First-principles data

We ran CHGNet 0.3.0 (machine-learned potential) on carbon in Fd-3m, no. 227 and found that its bulk modulus B is 319 GPa. In experiments on it, the bulk modulus is 450 GPa (diamond). When Na2Ta4O11 in R-3c is calculated with DFT-PBEsol, the directional harmonic mean hole mass ⟨1/mh*⟩⁻¹ is 1.442 m_0. We ran PET-OMat-S (machine-learned potential) on Co2Pd in P63/mmc, no. 194 and found that its heat of formation is 0.20 eV/atom. We ran PET-OMat-S (machine-learned potential) on ordered Cd0.5Hg0.5BeS2 in P3m1, no. 156 (-0.75% uniaxial strain along [0001]) and found that its strain-induced change in total energy is 0.475 meV per atom and its σ (uniaxial, tension positive) is -0.977 GPa. When ordered ZnS0.5Se0.5 in P3m1, no. 156 (+1.5% biaxial strain in the (0001) plane) is calculated with PET-OMat-S (machine-learned potential), the cell volume per atom is 22.4 A^3/atom. We ran rSCAN on BaSrTi2O6 in Pmm2 (remark: doubtful: it includes the strain energy of another functional's geometry) and found that its ΔE relative to the Imm2 configuration is -3.060 meV per atom. When TaOsHgZn in P4mm (at 8 GPa) is calculated with DFT-PBEsol, the cell volume per atom is 15.7 A^3/atom. We ran DFT-PBEsol on SnSi3O8 in Cmmm (+1.12% shear strain between [010] and [001]) and found that its electron band mass is 0.35 m_0. We ran r²SCAN+D3(BJ) on SnCuO2 in P4mm, no. 99 (remark: doubtful: it relaxed to a cell whose proportions differ from the given one's by over 8%) and found that its heat of formation is -0.90 eV/atom. When TlO4Cl in F-43m, no. 216 (+1.5% biaxial strain in the (110) plane) is calculated with DFT-PBE, the crystallographic density Dx is 4.211 g cm⁻³, the mean nearest-neighbor separation is 1.763 Å, the smallest first-neighbour distance of oxygen is 1.467 Å, the first-shell O bond distance (max.) is 1.469 Å and the strain along the (110) plane normal is -1.384 %. In experiments on unstrained TlO4Cl (Pnma), the density is 4.89 g/cm³ (288 to 298 K). We ran r²SCAN+D4 on LaGaO3 in Imma (-0.75% biaxial strain in the (010) plane) and found that its strain-induced change in total energy is 1.392 meV per atom and its direction-averaged in-plane stress σip (positive for tension) is -2.569 GPa. When Ga9Co3Lu2 in Cmcm, no. 63 is calculated with DFT-PBE, the heat of formation is -0.46 eV/atom. We ran DFT-HSE06 on lithium tetrafluoroborate in Cmcm, no. 63 and found that its calculated direct band gap is 10.96 eV. We ran DFT-PBE on V3HfO8 in Immm, no. 71 and found that its heat of formation is -2.58 eV/atom. When Ga3Mn6MgAs3 in P-6m2, no. 187 is calculated with DFT-PBE, the heat of formation is -0.18 eV/atom. We ran DFT-PBEsol on Fe6TaSi6 in P6/mmm, no. 191 (remark: not the ground state) and found that its magnetic moment per atom is 0.55 μB per atom. We ran DFT (LDA) on 3C-SiC in F-43m and found that its directional harmonic mean hole mass ⟨1/mh*⟩⁻¹ is 0.487 m_0. When it is measured, the hole mass is 0.45 m_e (3C). We ran r²SCAN+rVV10 on Cu3ScSe3 in R-3, no. 148 and found that its calculated electronic band gap is 1.03 eV. We ran r²SCAN+D3(BJ) on ordered In0.75Ga0.25Te0.5Se0.5 in P3m1, no. 156 (+1% uniaxial strain along [1-100]) and found that its average lateral strain is -0.254 %. When ordered Ge0.5Si0.5O2 in Cmmm, no. 65 (-0.75% uniaxial strain along [100]) is calculated with DFT-PBEsol, the cell volume per atom is 8.6 A^3/atom. When K4SbTaO6 in P3, no. 143 is calculated with DFT-PBE, the stiffness matrix element C33 is 107.4 GPa, the stiffness matrix element C44 is 3.53 GPa and the Poisson's ratio νH in the Hill approximation is 0.348. We ran LAK on NbCr3Ta2C6 in Pmmm, no. 47 (+1.5% uniaxial strain along [010]) and found that its magnetic moment per atom is 0.63 μB per atom. When a free-standing 2D crystal of AsSbSeTe2 (+6% biaxial strain in its plane) is calculated with DFT-PBEsol, the strain-induced change in total energy is 53.44 meV per atom and the mean in-plane stress (σxx + σyy)/2 (negative in compression) is 4.466 N/m. We ran DFT-PBEsol on NiSc3C4 in Immm, no. 71 (remark: doubtful: it includes the strain energy of another functional's geometry) and found that its heat of formation is -0.51 eV/atom.